Calculations on Co(Me-amd)2 adsorbed on Co/Si-terminated CoSi(100) precovered with 3.8 I per nm² (1.56 nm² cell, Me-amd: N,N'-dimethylacetamidinate) with rev-vdW-DF2 (remark: the search may have missed a lower arrangement of the layer) yield a longest C-C bond length in the adsorbate of 1.51 Å.

With rev-vdW-DF2, we obtain for NiCp(NO) adsorbed on Al/Ni-terminated NiAl(110) precovered with 4.3 C2H5 per nm² (0.94 nm² cell) (remark: the layer rearranges into a higher form than its reference, and a lower one may exist) a longest C-C bond length in the adsorbate of 1.43 Å, an intramolecular Ni–N bond length of the adsorbed species of 1.85 Å and an intramolecular N–O bond length of the adsorbed species of 1.43 Å.